First-principles data

* TMS-functionalized amorphous SiO2 with 2.1 O-TMS groups/nm² and 2.1 OH groups/nm², etch step (*O)3Si(OSi(CH3)3) + H2O(g) → (*O)3Si(OH) + Si(CH3)3(OH)(g) (H2O replacing OSi(CH3)3), scission of the 1.59 Å bond at the Si with starting Si-O bonds of 1.59, 1.61, 1.65 and 1.65 Å, in-plane cell area 1.45 nm²: HSE06-D3(BJ)//r²SCAN+rVV10 (remark: one patch of a glass that a learned potential made; one site of one small amorphous model) calculated pre-reaction bandgap of the thin slab with surface states 6.50 eV, E_HOMO − E_vac of the slab before reaction -7.68 eV, pre-reaction lowest unoccupied energy level of the slab with respect to vacuum -1.18 eV, calculated gap between the highest occupied and lowest unoccupied levels of the thin slab at the TS, including surface states 6.43 eV, calculated band gap Eg of the thin slab after reaction (surface states included, any gas-phase product removed) 6.48 eV, highest occupied orbital energy ε_HOMO of the slab relative to E_vac (post-step, any volatile product removed) -7.89 eV